BaCuAs2 in #63
functional: HSE
average DOS within approximately ±0.2 eV of the Fermi level: 0.203 states/eV per atom

InGaPSb in #31
functional: SCAN+rVV10
average DOS within approximately ±0.2 eV of the Fermi level: 0.023 states/eV per atom